First-principles data

* amorphous HfO2 with 6.7×10¹⁴ OH/cm², reaction HfCl4 → HfCl3* + Cl* at a full inhibitor layer of aniline (bound by aniline + OH* → C6H6N* + H2O; 4.2 per nm²), 1.19 nm² supercell, gas pressure 10 Pa: transition-state theory on r2SCAN+rVV10 (remark: not checked against measurements; an unconfirmed saddle; one patch of a glass that a learned potential made; other bonds change too; with estimated vibrations) log10 of the prefactor of the reaction from the adsorbed state in s⁻¹ at 250 °C 13.5, log10(k/s⁻¹) from the adsorbed state at 250 °C -6.5
* amorphous Al2O3 with 7.2×10¹⁴ OH/cm², reaction [C4H12NSi]* + Mo(CO)6 → [C4H12NSi]Mo(CO)5* + CO at a full inhibitor layer of bis(dimethylamino)dimethylsilane (bound by SiMe2(NMe2)2 + H* → SiC4H12N* + C2H7N; 1.8 per nm²), less one molecule per cell,, 1.11 nm² supercell, gas pressure 10 Pa: transition-state theory on r2SCAN+rVV10 (remark: not checked against measurements; one patch of a glass that a learned potential made; the slab has a lower form; with estimated vibrations) log10 of the prefactor of the reaction from the adsorbed state in s⁻¹ at 250 °C 12.1, log10(k/s⁻¹) from the adsorbed state at 250 °C -3.2
* clean Ru(0001) surface, reaction RuO4 → RuO3* + O* at a full inhibitor layer of hexanethiol (bound by HexSH → C6H13S* + ½ H2; 5.7 per nm²), less one molecule per cell,, 1.57 nm² supercell, gas pressure 10 Pa: transition-state theory on r2SCAN+rVV10 (remark: not checked against measurements; an unconfirmed saddle; with estimated vibrations) log10 of the prefactor of the reaction from the adsorbed state in s⁻¹ at 250 °C 13.2, log10(k/s⁻¹) from the adsorbed state at 250 °C 12.5
* clean Co(0001) surface, reaction HfCl4 → HfCl4* (between the inhibitors) at a full inhibitor layer of (dimethylamino)trimethylsilane (bound by SiMe3(NMe2) → SiC5H14N* + ½ H2; 2.0 per nm²), 1.47 nm² supercell, gas pressure 10 Pa: transition-state theory on r2SCAN+rVV10 (remark: not checked against measurements; from a constrained structure, not a true saddle; the inhibitors move aside, over an unknown barrier; the top may be a constrained point on the way into the layer; with estimated vibrations) log10 of the prefactor of the reaction from the adsorbed state in s⁻¹ at 250 °C 12.4, log10(k/s⁻¹) from the adsorbed state at 250 °C 11.3
* amorphous SiO2 with 4.1×10¹⁴ OH/cm², reaction O-H* + Zr(NMe2)4 → O-Zr(NMe2)3* + HNMe2 (Zr(NMe2)4 = tetrakis(dimethylamido)zirconium) at a full inhibitor layer of acetic acid (bound by AcOH + OH* → C2H3O2* + H2O; 3.4 per nm²), 1.45 nm² supercell, gas pressure 10 Pa: transition-state theory on r2SCAN+rVV10 (remark: not checked against measurements; from a constrained structure, not a true saddle; one patch of a glass that a learned potential made; the slab has a lower form; with estimated vibrations) log10 of the prefactor of the reaction from the adsorbed state in s⁻¹ at 250 °C 13.1, log10(k/s⁻¹) from the adsorbed state at 250 °C 3.0
* amorphous Si3N4 with 4.3×10¹⁴ cm⁻² NH2 and 4.3×10¹⁴ cm⁻² NH, reaction N-H* + Ru(tmm)(CO)3 → N-Ru(CO)3(tmm·H)* (Ru(tmm)(CO)3 = tricarbonyl(trimethylenemethane)ruthenium) at a full inhibitor layer of acetylacetone (enol) (bound by Hacac + NH2* → C5H7O2* + NH3; 3.4 per nm²), less one molecule per cell,, 1.16 nm² supercell, gas pressure 10 Pa: transition-state theory on r2SCAN+rVV10 (remark: not checked against measurements; its edge-sharing tetrahedra may be unusually reactive; one patch of a glass that a learned potential made; the slab has a lower form; with estimated vibrations) log10 of the prefactor of the reaction from the adsorbed state in s⁻¹ at 250 °C 13.2, log10(k/s⁻¹) from the adsorbed state at 250 °C -13.1
* amorphous Ta2O5 with 4.7×10¹⁴ OH/cm², reaction [C4H9O3P]H* + Hf(NMe2)4 → [C4H9O3P]Hf(NMe2)3* + HNMe2 (Hf(NMe2)4 = tetrakis(dimethylamido)hafnium) at a full inhibitor layer of butylphosphonic acid (bound by BuPO3H2 + OH* → PC4H10O3* + H2O; 4.7 per nm²), less one molecule per cell,, 1.27 nm² supercell, gas pressure 10 Pa: transition-state theory on r2SCAN+rVV10 (remark: not checked against measurements; one patch of a glass that a learned potential made; the reference layer relaxed to a lower form; the slab has a lower form; with estimated vibrations) log10 of the prefactor of the reaction from the adsorbed state in s⁻¹ at 250 °C 10.7, log10(k/s⁻¹) from the adsorbed state at 250 °C 11.2, log10 of the reverse rate constant in s⁻¹ at 250 °C 2.9, kB T² d ln k_des/dT for the gaseous product at 250 °C 0.52 eV, log10 of the prefactor of desorption of the gaseous product in s⁻¹ at 250 °C 16.1, 250 °C desorption rate constant of the gaseous product, as log10(k/s⁻¹) 11.0
* clean Cu(111) surface, reaction BuPO3H2 → C4H10O3P* + H* (by C-H scission; BuPO3H2 = butylphosphonic acid), 1.48 nm² supercell, gas pressure 10 Pa: transition-state theory on r2SCAN+rVV10 (remark: this method missed its lab check on sticking probabilities; with estimated vibrations) log10 of the prefactor of the reaction from the adsorbed state in s⁻¹ at 250 °C 13.1, log10(k/s⁻¹) from the adsorbed state at 250 °C -0.1